DFT results

Crystal & Symmetry & Method & ε_∞ (r2SCAN) & expt. \\
\hline
Zn2B2O5 & P-1 & r2SCAN & 3.24 & - \\
ZnIBr & I212121 & r2SCAN & 3.82 & - \\
anatase (TiO2) & - & r2SCAN & 6.01 & electronic permittivity = 6.25 (anatase, single crystal, from square of refractive index) \\
VSrO2N & P4mm & r2SCAN & 5.85 & - \\